First-principles data

Task: estimate the MACE-MPA-0 (machine-learned potential) result for HfZr₂Sc₃CoBi₂ (space group Amm2).
Answer: Hf₄Zr₂CoBi₂–Zr₂Sc₄CoBi₂ mixing energy (Amm2 endmembers as reference) 48.22 meV per atom